Calculated properties

compound  space group  case  functional  remark  E_seg (hexagonal stacking, 0.4 Å from the fault midplane toward the cation face) [eV]  E_site (hexagonal stacking, 2.9 Å from the fault midplane toward the anion face) [eV]  segregation energy in a cubic-stacked layer 3.7 Å from the fault centre towards the cation face [eV]  segregation energy in a cubic-stacked layer 10.2 Å from the fault centre towards the cation face [eV]
cubic GaAs  F4̄3m  Sn_Ga at the ISF on the (111) plane, q = +1, with respect to the same defect in the bulk on the polar fault's low-energy side  r2SCAN (VASP)  not checked against measurements; uncertain by about 0.005 eV from the potential step across the fault  -0.037  -0.022  -0.013  0.000